Simulation summary

r²SCAN run on orthorhombic YbNi (Pnma) finished: largest magnetic moment from the spin density integrated over an atomic sphere = 0.32 μB, total energy of the lowest non-AM ordering minus that of the lowest AM ordering = -1.7 meV per magnetic atom
r2SCAN+rVV10 run on rhombohedral Ba₄SrTe₅ (R3̄m) finished: ratio of bulk to shear moduli (K/G) = 1.72, longitudinal wave speed cL = 3.41 km/s, transverse speed of sound = 1.95 km/s, average sound speed v_avg = 2.17 km/s, Debye temperature = 186 K, minimum lattice thermal conductivity κ_min = 0.34 W m⁻¹ K⁻¹
r2SCAN+rVV10 run on monoclinic Sr₂Ca₃Bi₄ (P2₁/c) finished: hull distance = 0.0 meV atom⁻¹, cohesive energy = 3.38 eV atom⁻¹, D_calc = 6.22 g/cc, formation enthalpy with spin-orbit coupling = -1.057 eV atom⁻¹
r2SCAN+U run on tetragonal Y₂Cr₂O₇ (I4₁/a) finished: CBM effective mass = 3.50 m_e